r2SCAN on r2SCAN+rVV10 geometries predicts that a Mo atom (bonded to 2 O and 2 Cl, and to S of the surface) of intact adsorbed MoO2Cl2 on bare zinc-blende ZnS(110) (coverage 0.82 × 10¹⁴ cm⁻²) (remark: less sure, as electrons probably drifted into a level that the hole pulls down) has a Bader charge of Mo (with the core hole, counting its charge) of 2.04 e and an adsorbate's gain of Bader electrons with the core hole (which overstates the charge transfer) of 0.72.
r2SCAN on r2SCAN+rVV10 geometries gives a Mo atom (bonded to 2 O and 2 Cl, and to 2 O of the surface) of intact adsorbed MoO2Cl2 on hydroxylated monoclinic (-111) HfO2 with surface densities of 2.3 × 10¹⁴ cm⁻² terminal OH, 2.3 × 10¹⁴ cm⁻² bridging OH and 2.3 × 10¹⁴ cm⁻² H2O (coverage 0.76 × 10¹⁴ cm⁻²) (remark: a bond of the surface opens) a Bader charge of Mo (ground state) of 2.63 e.
r2SCAN gives an added Mo atom in a-ZrO2 (charge state +5, averaged over the lowest-energy site in each cell) (remark: a learned potential made the glass) a Bader charge of Mo of 2.56 e and a net spin moment of 1 μB.
r2SCAN predicts that an added Mo atom in a-Sc2O3 (charge state +3, averaged over the lowest-energy site in each cell) (remark: a learned potential made the glass) has a Bader charge of Mo of 1.91 e and a net spin moment of 3 μB.
r2SCAN gives an extra Mo atom in amorphous SrTiO3 (charge 0, mean over cells) (remark: a learned potential made the glass) a Bader charge of Mo (at the start of migration) of 1.12 e, a net spin moment (at the start of migration) of 0.0 μB, a distance from Mo to its nearest atom (at the start of migration) of 1.94 Å and a strain energy of the glass (at the start of migration) of 5.21 eV.
r2SCAN on r2SCAN+rVV10 geometries predicts that a Mo atom (bonded to 6 F, and to O of the surface) of intact adsorbed MoF6 on bare anatase-phase TiO2 (101) substrate (coverage 0.86 × 10¹⁴ cm⁻²) (remark: at best metastable, as a reacted form is lower) has a Bader charge of Mo (ground state) of 3.12 e.
r2SCAN on r2SCAN+rVV10 geometries predicts that a Mo atom (bonded to 5 Cl, and to 2 Si and 2 Ti of the surface) of intact adsorbed MoCl5 on bare C54-TiSi2(001) (coverage 0.64 per nm²) (remark: the thin slab distorts; the surface is metastable, as it has a lower form; at best metastable, as a reacted form is lower) has a Bader charge of Mo (ground state) of 1.14 e, a Bader charge of Mo (with the core hole, counting its charge) of 0.72 e, a local spin moment of Mo (ground state) of 0.94 μB, a local spin moment of Mo (with the core hole) of 0.00 μB and an adsorbate's gain of Bader electrons with the core hole (which overstates the charge transfer) of 1.26.
r2SCAN on r2SCAN+rVV10 geometries gives a Mo atom (in C8H19MoN2S; bonded to 2 N and S, and to O of the surface) of the adsorbed product of the step O-Mo(NtBu)2(NMe2)* + H2S → O-Mo(NtBu)2(SH)* + HNMe2 (earlier: Mo(NtBu)2(NMe2)2 binds at O-H and loses NMe2 as HNMe2) on α-cristobalite SiO2(101) with 4.9 single silanols per nm² (coverage 0.61 per nm²) (remark: the product may have lower forms) a Bader charge of Mo (ground state) of 2.18 e, a Bader charge of Mo (with the core hole, counting its charge) of 1.84 e and an adsorbate's gain of Bader electrons with the core hole (which overstates the charge transfer) of 0.22.
r2SCAN gives a substitutional Mo impurity at the Si site (Mo_{Si}) in cubic ruthenium monosilicide [Pm-3m, cubic] a Bader charge of Mo of 0.84 e, a magnetic moment of Mo of 1.33 μB, a relaxation volume of 6.0 Å³, a shortest Mo-Ru distance of 2.59 Å and a shortest Mo-Si distance of 2.90 Å.
r2SCAN on r2SCAN+rVV10 geometries gives a surface Mo atom (bonded to 10 Mo, and to Si of the adsorbate; 0.1 Å above the adsorbate-free surface's top heavy atom; one of 3 alike) beside intact adsorbed SiH2 on uncovered (110) face of molybdenum (coverage 0.89 × 10¹⁴ cm⁻²) (remark: at best metastable, as a reacted form is lower) a Bader charge of Mo (ground state) of 0.09 e, a Bader charge of Mo (with the core hole, counting its charge) of -0.36 e and a range of the initial-state Mo 3d5/2 shifts over the like atoms (highest less lowest) of 0.20 eV.